Calculated properties

With a calculation of masses (PBEsol's bands fitted to HSE06's, with spin-orbit coupling), we obtain for KCaI3 (space group R3c, no. 161) (carriers: both) a valence-band Nv*K* at the HSE06 level of 0.90, an assured valence-band Fermi surface complexity factor Nv*K* from HSE06 of 0.9 and a smallest HSE06-calculated vertical energy distance from the hole band to the next band near the VB edge of 0.07 eV. With HSE06, we obtain for WMoS4 (space group P-6m2, no. 187) a valence-band Nv*K* at the HSE06 level of 1, a m*_DOS,h (HSE06) of 0.85 m₀, a hole mass mh along the lowest-mass direction with the HSE06 hybrid functional of 0.62 m₀, a HSE06 hole effective mass along the heaviest direction of 0.99 m₀, a smallest HSE06-calculated vertical energy distance from the hole band to the next band near the VB edge of 0.28 eV and an assured valence-band Fermi surface complexity factor Nv*K* from HSE06 of 1. With HSE06, we obtain for MoSe2 (space group P6_3/mmc, no. 194) a valence-band Nv*K* at the HSE06 level of 1.1, a m*_DOS,h (HSE06) of 0.80 m₀, a hole mass mh along the lowest-mass direction with the HSE06 hybrid functional of 0.64 m₀, a HSE06 hole effective mass along the heaviest direction of 1.29 m₀, a smallest HSE06-calculated vertical energy distance from the hole band to the next band near the VB edge of 0.30 eV and an assured valence-band Fermi surface complexity factor Nv*K* from HSE06 of 1.1.